Within r²SCAN, a random alloy of Cr2.25Nb0.75B4 (space group Immm) is found to have a ΔH_f of -0.44 eV atom⁻¹.
MnP-type RhSb was studied in r²SCAN, where its ΔH_f equals -0.52 eV atom⁻¹.
A randomly mixed alloy of Cu2HgGe0.133Sn0.867S4 (space group #121) was studied in r²SCAN, where its ΔH_f equals -0.38 eV atom⁻¹.
A randomly mixed alloy of Zn0.875Mg0.125GeAs2 (space group #122) was studied in r²SCAN, where its ΔH_f equals -0.24 eV atom⁻¹.
A randomly mixed alloy of Hf0.25Mg0.75B2 (space group #191) was studied in r²SCAN, where its ΔH_f equals -0.38 eV atom⁻¹.
Within r2SCAN+rVV10, ThTeSeI2 (space group #12) is found to have a ΔH_f of -1.25 eV atom⁻¹.
WMn3O6 (space group #148) was studied in r2SCAN+U, where its ΔH_f equals -2.13 eV atom⁻¹.
Within r²SCAN, a randomly mixed alloy of Cu2Hg0.5Mn0.5GeS4 (space group #31) is found to have a ΔH_f of -0.48 eV atom⁻¹.
A randomly mixed alloy of Cu2Cd0.333Mg0.667SiSe4 (space group #31) was studied in r²SCAN, where its ΔH_f equals -0.58 eV atom⁻¹.
A randomly mixed alloy of Lu1.25Gd0.75O3 (space group #206) was studied in r²SCAN, where its ΔH_f equals -3.80 eV atom⁻¹.
HfTiN2 (space group R-3m) was studied in r²SCAN, where its ΔH_f equals -1.89 eV atom⁻¹.
Within r²SCAN, a randomly mixed alloy of Ga0.938Mo0.062N (space group #186) is found to have a ΔH_f of -0.57 eV atom⁻¹.
Within r²SCAN, Eu2CuS2O14Te2 (space group #2) is found to have a ΔH_f of -1.82 eV atom⁻¹.
A random alloy of LiNb0.5Ta0.5O3 (space group R3c) was studied in r²SCAN, where its ΔH_f equals -2.87 eV atom⁻¹.
Sr2YTaO6 (space group P21/c) was studied in r²SCAN, where its ΔH_f equals -3.47 eV atom⁻¹.
Within r2SCAN+rVV10, AgTl2Br2Cl (space group #36) is found to have a ΔH_f of -0.81 eV atom⁻¹.